Simulation summary

r2SCAN+rVV10 predicts that C9H5N (space group P-1) (+1.5% biaxial strain in the (001) plane) (remark: doubtful) has a hole mass (harmonic mean over directions) of 2.643 m_e.
HSE06 hybrid DFT gives hexagonal GeI$_{2}$ (germanium diiodide) (space group P6$_{3}$mc, no. 186) (on the lattice of GeAt2) (remark: doubtful) a hole mass (harmonic mean over directions) of 1.546 m_e.
r2SCAN meta-GGA predicts that orthorhombic B$_{2}$NP (space group Amm2, no. 38) has a hole mass (harmonic mean over directions) of 0.608 m_e and a median energy of the optical transitions of 3.960 eV.
r2SCAN meta-GGA predicts that SrGaBO4 (space group Pnma) has a hole mass (harmonic mean over directions) of 1.956 m_e.
LAK predicts that AsInS2 (space group R3m) has a hole mass (harmonic mean over directions) of 0.370 m_e.
DFT (PBEsol) gives Al2GaPAs2 (space group Imm2) a hole mass (harmonic mean over directions) of 0.254 m_e.
DFT (PBEsol) predicts that rhombohedral Ga$_{2}$In$_{2}$N$_{7}$Sc$_{3}$ (space group R3m, no. 160) has a hole mass (harmonic mean over directions) of 0.675 m_e.
DFT (PBEsol) gives tetragonal ZnMoO$_{4}$ (zinc molybdate) (space group I4$_{1}$/a, no. 88) a hole mass (harmonic mean over directions) of 3.086 m_e.
DFT (PBEsol) gives rhombohedral Al$_{2}$AsIn$_{3}$P$_{4}$ (space group R3m, no. 160) a hole mass (harmonic mean over directions) of 0.194 m_e.
rMS-RPBEl predicts that monoclinic FeP$_{4}$Ru (space group P2/m, no. 10) (-1% biaxial strain in the (001) plane) has a hole mass (harmonic mean over directions) of 0.355 m_e, an energy relative to the unstrained cell of 4.081 meV/atom and a mean in-plane stress, positive in tension of -4.914 GPa.
DFT-LDA gives cubic perovskite barium titanate (at 8 GPa) (remark: doubtful) a hole mass (harmonic mean over directions) of 1.086 m_e.
MGGAC predicts that tetragonal CHN (space group I4mm, no. 107) (at 4 GPa) (remark: doubtful) has a hole mass (harmonic mean over directions) of 2.046 m_e.